Simulation summary

monoclinic HfO2 (space group No. 14), H–H defect pair (H_i–H_i), total magnetic moment 0 μB for q = 0 and 1 μB for q = -1
functional: HISS
remark: one charge is never the lowest (negative U); the host also self-traps holes; such values missed their lab check
vertical optical emission energy, defect to valence band, charge -1 before capture: 4.62 eV